Calculated properties

Crystal; System; Functional; Remark; Dipolar hyperfine constant T for ⁴⁷Ti (A∥ = a_iso + 2T) [MHz]
rutile titanium dioxide; F_O defect, charge 0, spin 1/2, about Cs symmetry, nucleus: Ti with 6 O at 1.92 to 2.00 Å, 3.5 Å from the atom with the most spin; HSE06; "hardly checked against measurements for such a metal; the orbital term is left out, and may be large"; -0.52